{"compound": "Fe3CoGa", "space_group": "Cm", "method": "r²SCAN", "volume per atom [Å³/atom]": 12.0}
{"compound": "cubic AlTaNi2", "space_group": "No. 225", "system": "(331)-oriented surface, without spin polarization", "method": "r²SCAN", "E_vac − EF [eV]": 4.59}
{"compound": "brannerite-type MnV2O6", "space_group": "C2/m", "method": "r2SCAN+U", "shear elastic modulus [GPa]": 46, "Young's modulus E [GPa]": 116}
{"compound": "hexagonal B6O3N4", "space_group": "No. 176", "method": "r²SCAN", "high-frequency dielectric constant ε∞ (r2SCAN)": 3.19}
{"compound": "monoclinic LiVO4H2", "space_group": "No. 4", "method": "r2SCAN+rVV10", "volume per atom [Å³/atom]": 9.4}
{"compound": "cubic NiSiP", "space_group": "No. 216", "system": "(111)-oriented surface", "method": "RPBE", "ΔE_CO* (RPBE) [eV]": -0.13}
{"compound": "tetragonal Cr2Ti", "space_group": "No. 139", "system": "(103)-oriented surface", "method": "r²SCAN", "E_vac − EF [eV]": 4.52}
{"compound": "W3Ni3C", "space_group": "Fd-3m", "method": "r²SCAN", "formation energy from the elements [eV/atom]": -0.02}